compound & space group & case & method & remark & result \\
\hline
MoSi2(10-11) surface reaction SiH2Br2* → SiHBr2* + H* (hexagonal crystal structure, Si-terminated slab) & - & - & harmonic transition-state theory on rev-vdW-DF2 & this method missed its lab check on barriers; the surface itself rearranges; the saddle is mainly another motion than the bond's breaking; further bonds break past the saddle & log10 of the backward rate constant in s⁻¹ (300 °C, per site at unit coverages) 2.3 \\
SiH2I2 adsorbed on Si/Ti-terminated C54-TiSi2(131) (axes a < b < c) & - & - & detailed balance with unit sticking on optB88-vdW//rev-vdW-DF2 & the same calculation in rev-vdW-DF2 missed its lab check on binding energies; an adsorbate has partly split; some starts fell apart, so it may be short-lived & log10 of the desorption rate constant in s⁻¹ (200 °C) -6.8; log10 of the desorption rate constant in s⁻¹ (300 °C) -2.7; log10 of the desorption rate constant in s⁻¹ (400 °C) 0.2 \\
short-circuited metal-ferroelectric-metal capacitor of P4mm KNbO3(001) with SrO-terminated SrRuO3(001) as the metal & - & 17 cation planes thick, ending in NbO2, cubic perovskite SrRuO3 strained to fit the film, abrupt single-domain model & r²SCAN+rVV10 & not checked against measurements & lower principal strain of the electrode to fit the film (positive if tensile) 1.3 %; higher principal strain of the electrode to fit the film (positive if tensile) 1.3 % \\
tetragonal Ta4N3 & I4/mmm & Ru–vacancy pair moving on the Ta sublattice, an ordered alloy & r²SCAN & - & Bader charge of Ru (at the transition state) 0.23 e; magnetic moment of Ru (at the transition state) 0.0 μB; relaxation volume (at the transition state) -5.5 Å³; shortest Ru-N distance (at the transition state) 2.10 Å \\
the reaction Ti(NH2)I4* + H* → Ti(NH2)I3* + HI* on N/Ti-terminated TiN(100) & - & - & r²SCAN+rVV10//rev-vdW-DF2 & this method puts whole depositions too far uphill & reaction energy (each species adsorbed separately) 0.39 eV \\
amorphous Al2O3 with 7.2 OH per nm² & - & MoOCl4 adsorbed on a full inhibitor layer of bis(dimethylamino)dimethylsilane (bound by SiMe2(NMe2)2 + H* → SiC4H12N* + C2H7N; 1.8 per nm²), 1.11 nm² cell, gas at 10 Pa & transition-state theory on optB88-vdW//r²SCAN+rVV10 & not checked against measurements; one patch of a glass that a learned potential made; the slab has a lower form; with estimated vibrations & log10 of the equilibrium fractional coverage by the intact molecule, ignoring reactions (400 °C) -6.7 \\
single Cu adatom on bare Si0.5Ge0.5(100), with buckled dimers (p(2×2)) & - & unreacted with the surface & rev-vdW-DF2 & the same calculation in r2SCAN+rVV10 missed its lab check & binding energy against the free atom (positive if bound) 2.46 eV \\
initially bare MgO(100) surface at HBr coverage of 0.7 nm⁻² & - & 1.41 nm² cell & r²SCAN+rVV10 & - & mean Bader charge (added Br bonded to 1 Mg) -0.81 e; mean Br-Mg bond length (added Br bonded to 1 Mg) 2.678 Å \\